Simulation summary

| crystal | symmetry | system | method | remark | result |
|---|---|---|---|---|---|
| FeCoB<sub>2</sub> | P2<sub>1</sub>/m | (001) in-plane biaxial strain of +1.6%, no out-of-plane cell relaxation | DFT-PBE | doubtful | energy relative to the unstrained cell 8.215 meV/atom |
| Ge<sub>2</sub>As<sub>2</sub>STe<sub>4</sub> | R3m | (0001) in-plane biaxial strain of +2%, no out-of-plane cell relaxation | DFT (LDA) | - | energy relative to the unstrained cell 7.915 meV/atom; mean in-plane stress, positive in tension 2.396 GPa |
| Cd<sub>2</sub>Zn<sub>2</sub>S<sub>3</sub>Se | P3m1 | (0001) biaxial strain, ε = -3% | Stillinger-Weber (force field) | - | energy relative to the unstrained cell 18.46 meV/atom; mean in-plane stress, positive in tension -4.368 GPa |
| Ge<sub>5</sub>Si | Imm2 | (001) biaxial strain, ε = +0.5% | optB88-vdW | - | energy relative to the unstrained cell 0.364 meV/atom; mean in-plane stress, positive in tension 0.545 GPa |
| Pb2Hg3SeTe4 | Imm2 | +3.6% shear strain between [001] and [100] | DFT-PBEsol | - | energy relative to the unstrained cell 0.964 meV/atom; shear stress 0.249 GPa |
| cadmium tetraphosphide (CdP<sub>4</sub>) | P2<sub>1</sub>/c | +1.5% [001] uniaxial strain | SevenNet-0 (machine-learned potential) | - | energy relative to the unstrained cell 0.461 meV/atom; uniaxial stress, positive in tension 0.486 GPa |
| InAuS<sub>3</sub> | Cc | (001) biaxial strain, ε = +1.5% | DFT-PBEsol | - | energy relative to the unstrained cell 1.013 meV/atom; mean in-plane stress, positive in tension 0.664 GPa |
| ordered GeS<sub>0.25</sub>Se<sub>0.75</sub> | Pm | under uniaxial strain of +3.6% in the [100] direction, other dimensions fixed | DFT-r2SCAN | doubtful: it includes the strain energy of another functional's geometry | energy relative to the unstrained cell 4.275 meV/atom |
| ordered Mg<sub>0.5</sub>Zn<sub>0.5</sub>O | P3m1 | +1.2% [0001] uniaxial strain | DFT-PBE | - | energy relative to the unstrained cell 0.614 meV/atom; uniaxial stress, positive in tension 1.484 GPa |
| α-BiBO | C2 | -1.6% [001] uniaxial strain | DFT-PBEsol | - | energy relative to the unstrained cell 1.492 meV/atom; uniaxial stress, positive in tension -1.946 GPa |
| WSnO<sub>4</sub> | P4/mmm | (110) biaxial strain, ε = -1.2% | PET-OMAD-S (machine-learned potential) | - | energy relative to the unstrained cell 5.000 meV/atom; mean in-plane stress, positive in tension -6.489 GPa |
| GaInAsBi | P3m1 | (11-20) biaxial strain, ε = -1% | DFT (LDA) | - | energy relative to the unstrained cell 1.923 meV/atom; mean in-plane stress, positive in tension -0.968 GPa |
| MgHf<sub>2</sub>O<sub>5</sub> | Cmcm | -0.8% [010] uniaxial strain | DFT-PBEsol | - | energy relative to the unstrained cell 0.536 meV/atom; uniaxial stress, positive in tension -1.671 GPa |
| Sb4S3Se3 | Pm | -1.2% biaxial strain in the (001) plane | PET-OMAD-S+D3(BJ) (machine-learned potential) | - | energy relative to the unstrained cell 2.029 meV/atom; mean in-plane stress, positive in tension -1.197 GPa |
| Al<sub>2</sub>ZrO<sub>5</sub> | Cmcm | (001) biaxial strain, ε = +1% | PET-OMat-S (machine-learned potential) | - | energy relative to the unstrained cell 2.006 meV/atom; mean in-plane stress, positive in tension 2.752 GPa |
| T1-phase NaNbO3 | Cmcm | -3% biaxial strain in the (001) plane | DFT-PBEsol | - | energy relative to the unstrained cell 19.89 meV/atom; mean in-plane stress, positive in tension -9.118 GPa |